{"compound": "gaseous SnHEt3", "system": "name: triethylhydridotin", "method": "CCSD(T)//ωB97X-D3(BJ)", "remark": "not checked against measurements", "vertical ionization potential [eV]": 9.15, "IE_ad [eV]": 8.31}
{"compound": "niobium phosphide (NbP)", "space_group": "I41md", "system": "suspended (112)-oriented film, 0.66 nm in thickness,, 6 atomic planes, asymmetric terminations, Nb-terminated upper surface with an ordered array of 3.4 H adatoms per nm², 300 K, current parallel to [1-10]", "method": "r2SCAN", "remark": "not checked against measurements; very sensitive to the Fermi level", "Sharvin conductance per unit width with EF shifted by -0.2 eV [G₀/nm]": 1.08, "Sharvin conductance per unit width with EF shifted by -0.1 eV [G₀/nm]": 1.88, "Sharvin conductance per unit width with EF shifted by +0.1 eV [G₀/nm]": 3.58, "Sharvin conductance per unit width with EF shifted by +0.2 eV [G₀/nm]": 4.07}
{"compound": "SiHCl2 adsorbed on a silicon-terminated Mo3Si(110) slab precovered with 14.8 fluorine atoms per nm²", "system": "surface cell area 1.35 nm²", "method": "RPBE//rev-vdW-DF2", "remark": "the same calculation in rev-vdW-DF2 missed its lab check on clean surfaces; the surface itself rearranges; the layer rearranges into a higher form than its reference, and a lower one may exist; the layer has a lower arrangement that the search missed; may include a further rebuilding of the surface", "formation energy relative to HCl(g), SiH4(g) and H2(g) [eV]": -0.15, "change in E_ads with respect to the pristine surface (positive = less strongly bound) [eV]": 1.88}
{"compound": "Al(CH3)3 adsorbed on an aluminum-terminated RuAl(100) slab precovered with 13.0 fluorine atoms per nm²", "system": "surface cell area 1.07 nm²", "method": "RPBE//rev-vdW-DF2", "remark": "the same calculation in rev-vdW-DF2 missed its lab check on clean surfaces; the surface itself rearranges; the layer rearranges into a higher form than its reference, and a lower one may exist", "Ead (negative = bound) [eV]": 0.11}
{"compound": "rutile SnO2", "space_group": "P42/mnm", "system": "N on O's site next to Ta on Sn's site, in its lowest form at each charge", "method": "r2SCAN", "remark": "not checked against measurements", "relaxation volume of the defect with charge 0 [Å3]": -0.1, "dE_f/dε for biaxial strain in the (001) plane, tension positive, q = 0 [meV/%]": -10, "strain derivative of the defect formation energy under uniaxial tension along [100], charge state 0 [meV/%]": -2}
{"compound": "Ge(001)-(2×1) with no spectator adsorbates around the reaction site", "system": "reaction H* + H* → H2(g) (recombinative desorption) at facing atoms of two dimer rows (Ge-H and Sn-H), 2.56 nm² surface cell", "method": "r²SCAN+rVV10", "remark": "not checked against measurements", "energy of reaction to the separated products [eV]": 0.48, "reaction energy, final state = products on the surface before desorption [eV]": 0.49, "desorption energy of the gaseous product [eV]": -0.01}
{"compound": "wurtzite ZnO", "space_group": "P63mc", "system": "Ir on Zn's site, charge +1, spin 1, about Cs symmetry, nucleus: Zn with 4 O at 1.96 to 1.99 Å, 3.19 Å from the atom with the most spin, mean of 2 alike", "method": "HSE06", "eQV_zz/h (⁶⁷Zn) [MHz]": 8.07, "asymmetry of the EFG tensor": 0.25, "Voronoi atomic spin population ρ [electrons]": 0.009, "l = 0 projected spin population in the atom's PAW sphere [electrons]": -0.001, "local p-channel spin population (PAW-sphere projection) [electrons]": -0.001, "d-orbital spin population in the atom's PAW sphere [electrons]": 0.005}
{"compound": "dried amorphous SiO2, with strained, exposed Si and 1.4 free OH per nm²", "system": "C atom (bonded to 2 H, C and Si) of intact adsorbed (3-aminopropyl)triethoxysilane, coverage 0.69 per nm²", "method": "r²SCAN+rVV10", "remark": "one small patch, and a learned potential made the glass; the surface is metastable, as it has a lower form", "smallest bond length d(C–H) [Å]": 1.09, "maximum C–H bond length [Å]": 1.10, "C–C bond length [Å]": 1.53, "C–Si bond length [Å]": 1.84, "vertical distance above the highest heavy atom of the adsorbate-free surface [Å]": -0.1}
{"compound": "amorphous InGaZnO4 with 6.9 OH/nm²", "system": "loss peak (mostly the O-H stretch of hydrogen-bonded OH bonded to Ga and In) in the infrared difference spectrum (after less before, reacting groups only, field normal to the surface, 20 cm-1 line width) of the step O-H* + O-SiMe2(NMe2)* → (O)2SiMe2* + HNMe2 (earlier: SiMe2(NMe2)2 binds at O-H and loses NMe2 as HNMe2), cell area 1.2 nm²", "method": "r²SCAN+rVV10", "remark": "such values missed their lab check in r2SCAN+rVV10; one small patch, and a learned potential made the glass; the product may have lower forms", "ν̃_harm [1/cm]": 2553}
{"compound": "beta-gallium oxide", "system": "P atom occupying an O lattice site (P_O), 3-coordinate O site, mean O–Ga bond length 1.91 Å, spin-only moments 0 μB (charge +1) and 1 μB (charge 0), charge +1 in a higher-lying local minimum", "method": "r2SCAN", "remark": "a lower electronic state was found; one charge is never the lowest (negative U); one vibration describes it poorly; from an extrapolated curve; such values missed their lab check", "Huang–Rhys factor for lattice relaxation after the charge-state change +1 → 0, evaluated in charge state 0": 49}
{"compound": "β-silicon nitride", "system": "K atom occupying a Si lattice site (K_Si), defect charge -3, off-center K resembling an interstitial next to a vacancy, scattering by free carriers excluded, 1e20 defects per cm³", "method": "HSE06 (partly with r²SCAN force constants) + T-matrix and Boltzmann transport", "remark": "the same calculation in r2SCAN missed its lab check on dopants that give free carriers; this method makes the pure crystal's conductivity far too high; rough, as a distortion around the defect is nearly unstable", "average phonon-defect relaxation rate 1/τ at 2 THz, mass mismatch only [ns⁻¹]": 0.020, "average phonon-defect relaxation rate 1/τ at 3 THz, mass mismatch only [ns⁻¹]": 0.15, "average phonon-defect relaxation rate 1/τ at 4 THz, mass mismatch only [ns⁻¹]": 0.38, "average phonon-defect relaxation rate 1/τ at 6 THz, mass mismatch only [ns⁻¹]": 3.1, "average phonon-defect relaxation rate 1/τ at 8 THz, mass mismatch only [ns⁻¹]": 9.3, "average phonon-defect relaxation rate 1/τ at 12 THz, mass mismatch only [ns⁻¹]": 9.4}
{"compound": "gas-phase dissociative ionization e⁻ + ScCl2(NEt2) → ScCl(NEt2) + Cl⁺ + 2 e⁻", "method": "PBE0-D3(BJ)//ωB97X-D3(BJ)", "remark": "not checked against measurements", "thermochemical threshold at 0 K [eV]": 18.23}
{"compound": "interstitial O near the interfaces of SiO2 on 4H-SiC(0001) and (000-1)", "system": "a-SiO2 on 4H-SiC(000-1), C face, interface 2, 0.6 Å into the SiO2, neighbours 2 Si at q = 0, 2 Si at q = -2", "method": "TASK", "remark": "one site in one model; shallow levels aren't counted; includes a wider rearrangement of the stack; its rebonding leaves an atom further out short of a bond; the defect moves or rebonds away from this site", "trap charge state in equilibrium with EF at Ev of 4H-SiC [e]": 0.00, "equilibrium charge state at EF = EC in 4H-SiC [e]": -2}
{"compound": "the reaction N2H4* → NH2NH* + H* on Ru(10-15) precovered with 1.2 dmpd per nm²", "system": "1.69 nm² cell, dmpd: 2,4-dimethylpentadienyl", "method": "RPBE//rev-vdW-DF2", "activation energy from the adsorbed reactant [eV]": 0.71, "Ea,rev (from separately adsorbed products) [eV]": 1.21}
{"compound": "a Si dangling bond (backed by two N and one O) with added NH2 near the interface of Si2N2O on Si(001)", "system": "3.4 Å into the amorphous Si2N2O from interface 2", "method": "HSE06", "remark": "one site in one model; the site was built around H, so may be tight; a lower structure may be missing; the passivant also bonds to other atoms; not checked against measurements", "passivation energy with atoms taken from or released to N2 and H2 molecules, EF at mid-gap of Si (negative exothermic) [eV]": -0.74, "reaction energy ΔE of defect + NH3 → passivated defect + 1/2 H2 (Fermi level at Si midgap, negative when exothermic) [eV]": 0.37}
{"compound": "HfF4(-111)", "system": "ligand transfer F* + HCl → Cl* + HF, which hands Cl to a top Hf atom (originally bonded to 6 F), 1.78 nm² cell", "method": "ωB97M-V//r²SCAN+rVV10", "remark": "not checked against measurements", "E_ads of the reactant prior to reaction (more negative = stronger binding) [eV]": -0.47, "ΔE (separated reactants → separated products) [eV]": 0.21, "reaction energy before product desorption, relative to the separated reactants [eV]": -0.15, "product desorption energy [eV]": 0.36}
{"compound": "the reaction Rh(CH3)(PF3)2* + H* → Rh(PF3)2* + CH4* on Rh(100)", "method": "RPBE//rev-vdW-DF2", "remark": "this method puts whole depositions too far uphill; a bond is so stretched that an adsorbate may be little more than its pieces; a ligand is bound by another atom than usual", "energy change of the surface reaction, each species adsorbed on its own [eV]": -0.14}
{"compound": "diamond-cubic germanium", "space_group": "Fd-3m", "system": "pair made of a substitutional Al atom and Li in an interstitial position (Al_Ge–Li_i), at the measured lattice, charge 0, atom: Ge with 3 Ge at 2.44 to 2.48 Å, 1 Al at 2.48 Å and 1 Li at 2.80 Å, 2.5 Å from the defect", "method": "r²SCAN ΔSCF", "remark": "such values missed their lab check; one k-point can split like atoms by about 0.3 eV", "EB(Ge 2p) − EB(Ge 2p, perfect crystal) [eV]": -0.28, "initial-state term of ΔEB(Ge 2p) (defective minus perfect crystal) [eV]": -0.27, "final-state contribution to the Ge 2p core-level shift relative to the perfect crystal [eV]": -0.01}
{"compound": "In2O3 with an amorphous structure", "system": "O atom (bonded to 3 In; to 4 In without the defect; 3.06 Å from the defect) at an O vacancy holding two H (charge 0; as two H on metals; the missing O was bonded to 4 In; nearest metals In at 2.1 Å, In at 2.2 Å, In at 2.4 Å, In at 2.9 Å and In at 3.9 Å)", "method": "HSE06 on r²SCAN geometries", "remark": "such values missed their lab check; a learned potential made the glass", "electric quadrupole coupling constant C_Q of the O-17 nucleus [MHz]": 5.36}
{"compound": "otherwise clean GaAs(001)-c(4×4)α", "system": "reaction CH3* + H* → CH4(g) (recombinative desorption) at the two atoms of one dimer (Ga-CH3 and As-H), the dimer is the middle one of its block, 1.28 nm² cell", "method": "r²SCAN+rVV10", "remark": "the surface rearranged as it relaxed", "transition-state interatomic distance of the C–H bond made in the reaction [Å]": 1.55, "TS bond length of the Ga–C bond that is cleaved [Å]": 2.14, "TS bond length of the As–H bond that is cleaved [Å]": 1.87, "lower limit of the transition-state imaginary frequency [1/cm]": 1213}
{"compound": "gas-phase reaction NiCl2 + NH3 → NiCl(NH2) + HCl", "method": "transition-state theory on CCSD(T)//PBE0-D3(BJ)", "remark": "not checked against measurements; the saddle lies below the separated products; the program warned about an electronic state; a large T1 diagnostic; the barrier from the reactants' complex may be much higher", "log10(k_obs/s⁻¹) under pseudo-first-order conditions, 100 Pa co-reactant, 200 °C": -3.3, "log10(k_obs/s⁻¹) under pseudo-first-order conditions, 100 Pa co-reactant, 300 °C": -1.9, "log10(k_obs/s⁻¹) under pseudo-first-order conditions, 100 Pa co-reactant, 400 °C": -0.9}
{"compound": "N diffusion along the Σ11 (113)[1-10] symmetric tilt grain boundary in bcc Mo", "method": "RPBE", "remark": "the same calculation in r2SCAN missed its lab check", "segregation energy relative to the most stable site in bulk Mo (negative = favourable) [eV]": -2.27}
{"compound": "initially bare monoclinic HfO2(-111), then modified (O replaced by 2 F: 0.8 per nm²)", "system": "recoil ejection of HfF2 from the surface, kick along the outward normal to the group HfF2 as a whole with ligands that it shared with its neighbours, which has 5 Hf-O and 3 F-Hf bonds to the surface and whose Hf lies 1.23 Å below the highest atom, 1.31 nm² cell at 0 K, one trajectory after a recoil of 21.24 eV, the departing fragment being the kicked atoms with any ligands that hung on them, less any that have broken away", "method": "r²SCAN molecular dynamics", "highest inward force on the departing fragment [eV/Å]": 8.26, "height gained by the departing fragment at the maximum pull-back force [Å]": 0.74}
{"compound": "transition state of the gas-phase ligand metathesis of GeH2Cl2 with SiH4 yielding GeH3Cl and SiH3Cl", "system": "reaction path with 2S+1 = 1", "method": "ωB97X-D3(BJ)", "forming Si–Cl bond length [Å]": 2.52, "Mayer bond order (MBO) of the Si–Cl bond being formed": 0.48}